Crystal  Space group  System  Theory  Remark  Result
amorphous InGaZnO4  -  In atom (bonded to 6 O; 2.56 Å from the defect) at interstitial H (charge +1; as a hydroxyl; nearest metals Zn at 2.5 Å, In at 2.6 Å, Ga at 3.0 Å, In at 3.0 Å and In at 3.2 Å)  r2SCAN  such values missed their lab check, which had only other elements; a learned potential made the glass; includes a lasting rearrangement of the glass  C_Q (e²qQ/h) of ¹¹⁵In 132 MHz; EFG asymmetry parameter η 0.49
clean Cu(111)  -  ordered monolayer of the alkyne C14H26 (R-C≡CH → RCC* + ½ H2, R = dodecyl), 4.55 × 10¹⁴ molecules/cm², 1 per cell  optB88-vdW on rev-vdW-DF2 geometries  this kind of calculation missed its lab check; such changes were mostly too negative; noisy by about 0.05 eV  change in work function after coating (Δφ) -1.95 eV
bare RuAl(110)  -  C atom (bonded to 3 H and C; one of 2 alike) of intact adsorbed iPrOH, coverage 1.00 per nm²  r2SCAN+rVV10  -  C-H bond length (min) 1.09 angstrom; longest C–H bond length 1.11 angstrom; C–C bond length 1.51 angstrom; height z (z = 0 at the top heavy atom of the adsorbate-free surface) 3.2 angstrom
5-layer stack of WSe2 in AbA CaC BcB CaC AcA stacking  -  stacking written from the bottom layer up, anion sites capitalized  r2SCAN+rVV10  not checked against measurements  VB edge position at Γ relative to E_vac on the upper side -5.079 eV; contribution of layer 1 from the bottom to the valence band maximum 9 %; contribution of layer 2 from the bottom to the valence band maximum 30 %; contribution of layer 3 from the bottom to the valence band maximum 32 %; contribution of layer 4 from the bottom to the valence band maximum 23 %; contribution of layer 5 from the bottom to the valence band maximum 6 %
amorphous indium zinc oxide with an atomic In:Zn ratio of 5:1  -  O atom (bonded to 2 In and 2 Zn at 1.94 to 2.19 Å), melt-quench model no. 1, without defects  HSE06 on r2SCAN geometries  such values missed their lab check; a learned potential made the glass  ¹⁷O quadrupole coupling constant (C_Q) -1.56 MHz
fluorinated monoclinic HfO2(-111) surface with 18.3 F atoms per nm²  -  one impact of a neutral 25 eV Ar atom, incident along the normal, aimed at a point 0.1 Å from the highest atom, which is F, on a line that passes 0.08 Å from F 1.8 Å above the top and 0.69 Å from Hf at the top, slab at 0 K, depths below the host's highest atom, negative above it  r2SCAN molecular dynamics  one trajectory, not a mean  distance from the projectile to the nearest atom at 1.2 fs 3.22 angstrom; distance from the projectile to the nearest atom at 7.1 fs 2.57 angstrom; distance from the projectile to the nearest atom at 13.1 fs 1.95 angstrom; distance from the projectile to the nearest atom at 19.9 fs 1.52 angstrom; distance from the projectile to the nearest atom at 21.6 fs 1.53 angstrom; distance from the projectile to the nearest atom at 55.3 fs 2.95 angstrom
MoO(OH)Br2* fragmentation step giving MoOBr2* + OH* on an Mo(321) slab  -  -  harmonic transition-state theory on RPBE//rev-vdW-DF2  a pose with a barely broken bond is lower; further bonds break past the saddle  common logarithm of the rate constant of the back reaction in s⁻¹ per site, at 300 °C and unit coverages 5.4
Ru2Si  Pnma  freestanding (001) thin film (t = 0.99 nm), 16 atomic layers, Si termination top and bottom, bulk-truncated d12(Si–Ru) = 0.24 Å  RPBE on rescaled r2SCAN geometries  this method missed its lab check on elements' work functions  WF 4.39 eV
dissociation of adsorbed SiHCl2 into adsorbed SiHCl and Cl on the Co/Si-terminated CoSi(100) surface  -  -  RPBE//rev-vdW-DF2  -  ETS − EIS, with the adsorbed reactant as initial state 0.20 eV
α-Al2O3  -  interstitial N, charge +2, spin 1/2, about C1 symmetry, nucleus: O with 4 Al at 1.87 to 1.93 Å, 2.28 Å from the atom with the most spin  HSE06  a lower, rearranged state exists  ¹⁷O hyperfine coupling (Axx + Ayy + Azz)/3 -10.8 MHz; b(¹⁷O) in A∥ = a + 2b -6.28 MHz; net spin within the atom's Voronoi cell 0.032 electrons; integrated s spin density inside the atomic PAW sphere 0.002 electrons; PAW-sphere p spin population of the atom 0.028 electrons
MoS2/WS2/MoS2 trilayer with AbA BcB CbC stacking (bottom to top)  -  sites labeled bottom to top, uppercase for anions and lowercase for cations, strained to the same lattice parameter  rev-vdW-DF2 with spin-orbit coupling  not checked against measurements  calculated band gap Eg 1.0 eV
w-ZnO:Be with Be at 8.33% of cation sites  -  (0001) layer biaxially strained by +1%, one quasi-random Zn44Be4O48 structure, one polar domain  r2SCAN  not checked against measurements  piezoelectric tensor component e33 1.36 C m⁻²; piezoelectric tensor component e31 -0.54 C m⁻²; piezoelectric tensor component e15 -0.44 C m⁻²; effective e31 of a clamped film -1.23 C m⁻²
glassy ZrF4  -  reaction Zr* + F* + Hhfac(g) → Zr(hfac)* + HF(g) at a top Zr atom (originally bonded to 6 F), cell area 1.39 nm²  r2SCAN+rVV10  not checked against measurements; one site of one small amorphous model  ΔE_uptake of the ligand -0.29 eV
gaseous AlF(OH)2  -  name: fluorodihydroxoaluminium  ωB97X-D3(BJ)  -  Al partial atomic charge (Hirshfeld) 0.76 e; F partial atomic charge (Hirshfeld) -0.30 e; Hirshfeld charge per hydroxo ligand -0.23 e
clean Ru(0001)  -  reaction Hf(MeCp)2Me(OMe) → Hf(MeCp)2(OMe)* + Me* (Hf(MeCp)2Me(OMe) = methoxo(methyl)bis(methylcyclopentadienyl)hafnium) at a full inhibitor layer of acetic acid (bound by AcOH → C2H3O2* + ½ H2; 7.6 per nm²), supercell area of 1.57 nm²  optB88-vdW//r2SCAN+rVV10  not checked against measurements; a surface atom is drawn up, over an unknown barrier; from a constrained structure, not a true saddle  ETS relative to the separated reactants 4.39 eV; transition-state energy relative to the adsorbed state 5.18 eV; ETS(inhibited) − ETS(uninhibited), each at its best site 5.69 eV
ring-C5 adsorbed on Rh(111)  -  ring-C5: a ring of bare carbon atoms  rev-vdW-DF2  -  nearest-neighbour C_ads–Rh_surf distance 2.00 angstrom; longest C-C bond length in the adsorbate 1.54 angstrom